DFT results

| Crystal | Space group | Functional | Remark | Result |
|---|---|---|---|---|
| P3m1 CuScS2(11-20) on I-42d AgAlS2(103) | - | r²SCAN+rVV10 with HSE06 band edges | - | valence band offset of CuScS₂ with respect to AgAlS₂ 0.954 eV; conduction band offset of CuScS₂ with respect to AgAlS₂ -0.389 eV |
| R-3 YI3(0001) on F-43m GaP(111)B | - | r²SCAN+rVV10 with HSE06 band edges | - | valence band offset of YI₃ with respect to GaP -2.39 eV; conduction band offset of YI₃ with respect to GaP -1.22 eV |
| Ca₂Si(100)/MgMoN₂(0001) junction | - | r²SCAN+rVV10 | - | work of separation 2.40 J/m^2; minimum interfacial distance 2.26 angstrom; interface dipole potential -0.919 eV |
| Sr₃Sn₂O₇(100) on top of ZnIn₂Se₄(100) | - | r²SCAN+rVV10 with HSE06 band edges | - | valence band offset of Sr₃Sn₂O₇ with respect to ZnIn₂Se₄ 0.456 eV; conduction band offset of Sr₃Sn₂O₇ with respect to ZnIn₂Se₄ 2.77 eV |
| tetragonal Pb₂Sc₄O | No. 139 | r²SCAN | - | modulus of rigidity 40 GPa; Young's modulus (Y) 103 GPa |
| K(110)/MoSe₂(0001) junction | - | r²SCAN+rVV10 | - | minimum interfacial distance 3.15 angstrom; interface dipole potential -1.91 eV |
| ZnTe(001) with a Sm overlayer | - | r²SCAN with HSE06 band edges | this method failed a lab check: a barrier's change between two contacts on one III–V crystal; this method failed a lab check: a barrier's change between two nitrides or other such compounds on Si or Ge; 4f levels left out | n-type Schottky barrier height 0.770 eV; p-type Schottky barrier height 1.19 eV |
| Ba₂ZnN₂(110)/cubic CdS(110) junction, fit 2 | - | r²SCAN+rVV10 | - | work of separation 0.841 J/m^2; minimum interfacial distance 2.28 angstrom; interface dipole potential -2.18 eV |
| P21/m HfSe3(10-1) on I-42d CuInSe2(101), fit 2 | - | r²SCAN+rVV10 | - | work of separation 0.365 J/m^2; minimum interfacial distance 2.41 angstrom; interface dipole potential 0.0171 eV |
| Ir(111)/CaO(100) junction | - | r²SCAN+rVV10 | - | minimum interfacial distance 2.32 angstrom; interface dipole potential 2.93 eV |
| junction between LaAl₀.₂₅Sc₀.₇₅O₃ and BaHf₀.₅Ti₀.₅O₃ grown on BaHf₀.₅Ti₀.₅O₃(001) | - | a dielectric-dependent hybrid with spin–orbit coupling | - | valence band offset of LaAl₀.₂₅Sc₀.₇₅O₃ with respect to BaHf₀.₅Ti₀.₅O₃ 0.0386 eV; theoretical band gap Eg of LaAl₀.₂₅Sc₀.₇₅O₃ 6.19 eV; theoretical band gap Eg of BaHf₀.₅Ti₀.₅O₃ 4.22 eV |
| GeP₂S₆ (2L) | - | r²SCAN+rVV10 | this method failed a lab check: work of separation | work of separation 0.264 J/m^2 |
| YN(100) on top of K₂PtCl₄(201), fit 2 | - | r²SCAN+rVV10 with HSE06 band edges | - | valence band offset of YN with respect to K₂PtCl₄ 1.88 eV; conduction band offset of YN with respect to K₂PtCl₄ -0.124 eV |
| tetragonal GeO₂(100)/Sb₂Te₃(0001) junction | - | r²SCAN+rVV10 | - | work of separation 0.263 J/m^2; minimum interfacial distance 3.13 angstrom; interface dipole potential 0.962 eV |
| Si₂N₂O(110)/tetragonal HfO₂(100) junction, fit 2 | - | r²SCAN+rVV10 | - | work of separation 2.54 J/m^2; minimum interfacial distance 1.61 angstrom; interface dipole potential 1.50 eV |
| junction between In₀.₅Al₀.₅P and AlAs grown on AlAs(001) | - | HSE06 with spin–orbit coupling | - | conduction band offset of AlAs with respect to In₀.₅Al₀.₅P 0.0137 eV; valence band offset of In₀.₅Al₀.₅P with respect to AlAs -0.216 eV; theoretical band gap Eg of In₀.₅Al₀.₅P 2.19 eV; theoretical band gap Eg of AlAs 1.99 eV |
| cubic ZnS(100)/ZnGa₂S₄(100) junction | - | r²SCAN+rVV10 | - | work of separation 1.97 J/m^2; minimum interfacial distance 2.22 angstrom; interface dipole potential 0.590 eV |
| LaGaO₃(001)/InAs(110) junction | - | r²SCAN+rVV10 | - | work of separation 0.811 J/m^2; minimum interfacial distance 2.16 angstrom; interface dipole potential -0.329 eV |
| ML SnSe/As(0001) interface | - | r²SCAN+rVV10 | - | Wad (unrelaxed) 0.364 J/m^2; interlayer distance 3.12 angstrom; WF of the contact 4.53 eV; vacuum level shift on adding the 2D layer -0.106 eV |
| Co₂MnSi(110)/hexagonal NbN(10-11) junction | - | r²SCAN+rVV10 | - | work of separation 3.78 J/m^2; minimum interfacial distance 2.42 angstrom; contact potential difference Φ(Co₂MnSi) − Φ(NbN) 1.10 eV |
| Ir₃Ge₇(110) on cubic CdS(110) | - | r²SCAN+rVV10 with HSE06 band edges | this method failed a lab check: a barrier's change between two metals on one substrate | n-type Schottky barrier height 0.169 eV; p-type Schottky barrier height 1.94 eV |
| junction between In₀.₁₈₇₅Ga₀.₈₁₂₅As and GaAs₀.₈₇₅P₀.₁₂₅ grown on GaAs(001) | - | HSE06 with spin–orbit coupling | - | conduction band offset of GaAs₀.₈₇₅P₀.₁₂₅ with respect to In₀.₁₈₇₅Ga₀.₈₁₂₅As 0.255 eV; valence band offset of In₀.₁₈₇₅Ga₀.₈₁₂₅As with respect to GaAs₀.₈₇₅P₀.₁₂₅ 0.112 eV; theoretical band gap Eg of In₀.₁₈₇₅Ga₀.₈₁₂₅As 1.03 eV; theoretical band gap Eg of GaAs₀.₈₇₅P₀.₁₂₅ 1.40 eV |
| Fm-3m Ag(111) on P63/mmc WS2(0001) | - | r²SCAN+rVV10 | this method failed a lab check: work of separation | work of separation 0.630 J/m^2 |
| Ir(110)/Sn₂S₃(101) junction | - | r²SCAN+rVV10 | this method failed a lab check: work of separation | work of separation 2.74 J/m^2 |
| Fm-3m Pb(100) on Pm-3m RbCaF3(100) | - | r²SCAN+rVV10 | this method failed a lab check: work of separation | work of separation 0.272 J/m^2 |
| Sb(0001) on top of SrHfO₃(001) | - | r²SCAN+rVV10 | this method failed a lab check: a work of adhesion's change between two substrates | work of separation 0.460 J/m^2; effective work of adhesion min(W_sep, 2γ_metal) 0.456 J/m^2 |
| a-BeO–GaN interface | - | r²SCAN | a learned potential made the glass | density of the dielectric 2.38 g/cm3; electronic contribution to the insulator's dielectric constant 2.65 |
| ScTa2C3 | P-3m1 | r²SCAN | - | total magnetic moment per atom 0.00 μB/atom |
| orthorhombic In₂Sr₃Ge | No. 63 | r²SCAN | - | density 4.64 g/cm3; energy relative to competing phases 18 meV per atom; cohesive energy of the solid 2.96 eV per atom; DOS(EF) 0.41 per eV per atom |
| Sr on GaP(001) | - | r²SCAN with HSE06 band edges | this method failed a lab check: a barrier's change between two contacts on one III–V crystal; this method failed a lab check: a barrier's change between two nitrides or other such compounds on Si or Ge | n-type Schottky barrier height 1.34 eV; p-type Schottky barrier height 0.897 eV |
| 2D heterostructure WSe₂/Bi₂Te₃ | - | HSE06 with r²SCAN's spin-orbit shift | - | theoretical band gap Eg of WSe₂ 1.72 eV |
| FePt(101)/Rb₂S(111) junction | - | r²SCAN+rVV10 | - | minimum interfacial distance 2.43 angstrom; interface dipole potential 4.15 eV |